compound	space group	case	method	remark	result
Y₂CN₂O₂	P-3m1	substitutional selenium on the nitrogen site (Se_N), substitution level 1/18	r2SCAN+rVV10	-	net spin magnetic moment per cell 1 μ_B; largest on-site spin moment 0.186 μ_B
PdCo₂Ge₂	P4/mbm	(100) surface, thickness t = 10.2 Å	GGA-PBEsol	-	electron work function 4.84 eV
Ta₅Pt	Cmmm	-	GGA-PBEsol	-	Debye temperature (elastic) 269.0 K
calcium orthostannate (Ca₂SnO₄)	Pbam	(100) surface, thickness t = 5.7 Å	HSE06	-	average nearest-neighbor distance 2.100 angstrom; slab thickness between the outermost nuclei 4.891 angstrom; shortest interatomic contact 1.966 angstrom
BiSbTe₃	R3m	isolated sheet, 1-layer	r2SCAN+D3(BJ)	-	E_form -0.13 eV/atom
SrHfPt	P4/nmm	substitutional zirconium on the hafnium site (Zr_Hf), substitution level 1/8	HSEsol	-	mean density of states in a window of roughly ±0.4 eV centred on EF 0.709 states/eV per atom
Ca2AuGe2	C2/m	-	r2SCAN+SOC	doubtful: it includes the strain energy of another functional's geometry	E_form -0.78 eV/atom
KCd2F5	Immm	neutral Cd vacancy, 32-atom cell, from the pure elements	r2SCAN+rVV10	-	formation energy E_f 8.63 eV
L12 Pd₃Ag	-	(111) surface, thickness t = 9.0 Å	SevenNet-0 (machine-learned potential)	-	E_surf 1.22 J/m²
MoPd4	I4/m	neutral Pd vacancy, 30-atom cell, Pd-rich	r²SCAN	-	formation energy E_f 1.77 eV
ordered TiNiGe₀.₅Si₀.₅	Pmc2₁	(010) surface, thickness t = 21.1 Å	r2SCAN+rVV10	-	E_surf 2.74 J/m²
ordered GaP₀.₅As₀.₂₅Sb₀.₂₅	P222₁	substitutional tellurium on the arsenic site (Te_As), substitution level 1/4	r²SCAN	-	calculated largest energy gap near the Fermi level 0.794 eV; calculated occupied-unoccupied gap 0.000 eV